Calculated properties

Compound	Space group	Theory	Remark	Formation enthalpy [eV per atom]	measured
InAlTe2	I4/mcm, No. 140	SG4	-	-0.31	-
Ba4P2ClBr	P2/m, No. 10	DFT-LDA	doubtful: it includes the strain energy of another functional's geometry	-1.73	-
MgLaPd2Ge	I-4m2, No. 119	DFT-LDA	-	-0.72	-
Ti3VC3N	R3m, No. 160	rev-vdW-DF2	doubtful: it includes the strain energy of another functional's geometry	-1.11	-
Ti4AgAl3	Pmmm, No. 47	DFT (PBEsol)	-	-0.31	-
Cd3Zn2SSe4	R3m, No. 160	DFT (PBEsol)	-	-0.60	-
In3GaBi4	I-42m, No. 121	SCAN	doubtful: it includes the strain energy of another functional's geometry	-0.06	-
Ta10PdPt	C2/m	r2SCAN meta-GGA	-	-0.16	-
NbVN2	P3m1, No. 156	PET-MAD-S 1.6 (machine-learned potential)	-	-1.00	-
FeZn5	R32, No. 155	HSE06 hybrid DFT	not the ground state	0.04	-
SnGe7	R3, No. 146	HSE06 hybrid DFT	doubtful: it includes the strain energy of another functional's geometry	0.18	-
B-Ta2O5	-	DFT (PBEsol)	-	-2.89	Ta2O5 (phase not stated): formation enthalpy = -2100 kJ/mol (298 K)
HfTaInAl	P4mm, No. 99	MS2	-	-0.18	-
BaPt2Li4	I4/mmm, No. 139	SCAN	-	-0.46	-
Li4CdN2	R-3m, No. 166	DFT (PBEsol)	-	-0.33	-
ZrCu5Ga	P4/mmm, No. 123	HSE06 hybrid DFT	doubtful: it relaxed to a cell whose proportions differ from the given one's by over 8%	0.13	-